* Sc4CB (P2/m): r2SCAN mass per unit volume 2.932 g/cc, average distance from each atom to its closest neighbor 2.299 Å, lattice parameter a 5.776 Å, b 3.294 Å, c-axis length 6.057 Å, lattice parameter β (conventional cell) 94.99 degrees
* MgLa2SiO6 (C2/m): PBEsol m_e* 0.71 m_e
* LiInTe2 (P-3m1): PBEsol G_H 15.00 GPa, Young's modulus (Voigt–Reuss–Hill average) 39.49 GPa, elastic tensor component C11 68.05 GPa, elastic tensor component C12 31.68 GPa, elastic tensor component C13 19.88 GPa, elastic tensor component C33 50.46 GPa
* CsK2As (Fm-3m): HSE06 calculated smallest direct gap 1.556 eV
* D019 MoIr3, -0.75% biaxial strain in the (0001) plane: LDA density of electronic states g(E) within roughly 0.2 eV on either side of the Fermi level 0.544 states/eV per atom
* Ni5Al3 (Cmmm), +1% biaxial strain in the (010) plane: r2SCAN V/N 11.4 Å^3/atom
* ZnRh2In (Fm-3m): r2SCAN+SOC density of electronic states g(E) within roughly 0.2 eV on either side of the Fermi level 0.311 states/eV per atom, average Fermi velocity 6.977 10⁵ m/s
* TaFe4Pd (F-43m): HISS V/N 13.7 Å^3/atom